Simulation summary

1. the gas-phase dissociative electron attachment e⁻ + Si2HCl5 → SiCl3⁻ + SiHCl2, parent molecule: pentachlorodisilane: B2GP-PLYP-D3(BJ)//ωB97X-D3(BJ) (remark: not checked against measurements) thermochemical reaction threshold ΔE(0 K) 0.42 eV
2. gas-phase dissociative electron attachment e⁻ + SiF2(SMe) → SiF2 + SMe⁻: B2GP-PLYP-D3(BJ)//ωB97X-D3(BJ) (remark: not checked against measurements) thermochemical reaction threshold ΔE(0 K) -0.07 eV
3. gas-phase dissociative ionization e⁻ + As(tBu)Cl2 → As(tBu)Cl + Cl⁺ + 2 e⁻: CCSD(T)//ωB97X-D3(BJ) (remark: not checked against measurements) thermochemical reaction threshold ΔE(0 K) 16.23 eV
4. gas-phase ion-pair formation e⁻ + La(OMe) → La⁺ + OCH3⁻ + e⁻: ωB97M-V//ωB97X-D3(BJ) (remark: not checked against measurements; an atom's spin-orbit lowering may be too small) thermochemical reaction threshold ΔE(0 K) 8.95 eV
5. H-atom loss on electron ionization of gaseous V(O)H2 (products: V(O)H⁺ + H + 2 e⁻): ωB97M-V//ωB97X-D3(BJ) (remark: not checked against measurements) thermochemical reaction threshold ΔE(0 K) 10.60 eV
6. Nb(SH)⁺ + SH + 2e⁻ channel in electron ionization of gas-phase Nb(SH)2: PBE0-D3(BJ)//ωB97X-D3(BJ) (remark: not checked against measurements) thermochemical reaction threshold ΔE(0 K) 10.70 eV
7. gas-phase dissociative ionization e⁻ + Mo(EtCp)2H2 → Mo(EtCp)H2 + EtCp⁺ + 2 e⁻: B2GP-PLYP-D3(BJ)//ωB97X-D3(BJ) (remark: not checked against measurements; a ground state's spin is unsure) thermochemical reaction threshold ΔE(0 K) 13.31 eV
8. gas-phase dissociative ionization e⁻ + GaCl3(OMe2) → GaCl2(OMe2) + Cl⁺ + 2 e⁻: ωB97M-V//ωB97X-D3(BJ) (remark: not checked against measurements) thermochemical reaction threshold ΔE(0 K) 17.42 eV
9. CBr3 + H⁺ + 2e⁻ channel in the electron ionization of gas-phase CHBr3: r2SCAN-D4//ωB97X-D3(BJ) thermochemical reaction threshold ΔE(0 K) 17.33 eV
10. electron-impact fragmentation of CF3CN gas into the cation CF2CN⁺ and the atomic anion F⁻, parent molecule: trifluoroacetonitrile: ωB97M-V//ωB97X-D3(BJ) (remark: not checked against measurements) thermochemical reaction threshold ΔE(0 K) 11.13 eV
11. ionizing electron–LaCl3(C2H4) collision producing LaCl3 + C2H4⁺ + 2e in the gas phase: r2SCAN-D4//ωB97X-D3(BJ) (remark: not checked against measurements) thermochemical reaction threshold ΔE(0 K) 10.83 eV
12. capture of a free electron by vapor-phase CF3CH2CH3 with dissociation to CF3⁻ + C2H5, parent molecule: 1,1,1-trifluoropropane: ωB97M-V//ωB97X-D3(BJ) (remark: not checked against measurements) thermochemical reaction threshold ΔE(0 K) 2.53 eV
13. gas-phase ion-pair formation e⁻ + Ir(MeCp)(C2H4) → Ir(C2H4)⁺ + MeCp⁻ + e⁻: B2GP-PLYP-D3(BJ)//ωB97X-D3(BJ) (remark: not checked against measurements) thermochemical reaction threshold ΔE(0 K) 10.13 eV
14. gas-phase dissociative ionization e⁻ + P(OMe)3 → P(OMe)2 + OCH3⁺ (rearranged) + 2 e⁻: PBE0-D3(BJ)//ωB97X-D3(BJ) (remark: not checked against measurements) thermochemical reaction threshold ΔE(0 K) 11.07 eV
15. gas-phase dissociative ionization e⁻ + Mo(NtBu)2Me2 → Mo(NtBu)Me2⁺ + NtBu + 2 e⁻: B2GP-PLYP-D3(BJ)//ωB97X-D3(BJ) (remark: not checked against measurements) thermochemical reaction threshold ΔE(0 K) 11.84 eV
16. Cr⁻ + Cl channel of DEA to gaseous CrCl: r2SCAN-D4//ωB97X-D3(BJ) (remark: not checked against measurements) thermochemical reaction threshold ΔE(0 K) 3.52 eV